First-principles data

[HSE06] zircon-type HfSiO4, defect pair of an oxygen vacancy defect and a silicon antisite on the hafnium site, ground-state structure at each charge state q (remark: its two charges lie on unlike sites or axes; not checked against measurements): (+2/0) charge transition level above the VBM at -1.5% hydrostatic volume change = 3.800 eV, (+2/0) charge transition level above the VBM at +1.5% hydrostatic volume change = 3.779 eV, ε(+2/0) − E_VBM at -2% biaxial (001) strain = 3.879 eV, Fermi level above EV at which the stable charge state changes between +2 and 0, for the lowest-energy defect orientation at -1% strain under uniaxial stress along [100] = 3.823 eV, Fermi level above EV at which the stable charge state changes between +2 and 0, for the lowest-energy defect orientation at +1% strain under uniaxial stress along [100] = 3.787 eV
[HSE06] alpha-Al2O3 (R-3c), defect pair of an aluminum vacancy defect and substitutional magnesium on the aluminum site, ground-state structure at each charge state q (remark: the pair may not be bound; the supercell may bias an open shell's anisotropy; not checked against measurements): (-2/-3) charge transition level above the VBM at -1.5% hydrostatic volume change = 1.882 eV, (-2/-3) charge transition level above the VBM at +1.5% hydrostatic volume change = 1.824 eV, ε(-2/-3) − E_VBM at -2% biaxial (001) strain = 1.859 eV, Fermi level above EV at which the stable charge state changes between -2 and -3, for the lowest-energy defect orientation at -1% strain under uniaxial stress along [100] = 1.850 eV, Fermi level above EV at which the stable charge state changes between -2 and -3, for the lowest-energy defect orientation at +1% strain under uniaxial stress along [100] = 1.826 eV